Calculated properties

PbSi (P6<sub>3</sub>mc, No. 186) | DFT-PBEsol (remark: doubtful: it includes the strain energy of another functional's geometry) | relative energy E<sub>rel</sub> (reference: I-4m2 structure) -30.38 meV atom⁻¹
SiGa (Fm-3m, No. 225) | SCAN (remark: doubtful: it includes the strain energy of another functional's geometry) | relative energy E<sub>rel</sub> (reference: I-4m2 structure) 24.50 meV atom⁻¹
HfZrO<sub>4</sub> (HZO) (Cmmm, No. 65) | DFT-r2SCAN | relative energy E<sub>rel</sub> (reference: I-4m2 structure) 11.20 meV atom⁻¹
SiIn (F-43m, No. 216) | DFT-r2SCAN (remark: doubtful: it includes the strain energy of another functional's geometry) | relative energy E<sub>rel</sub> (reference: I-4m2 structure) 4.76 meV atom⁻¹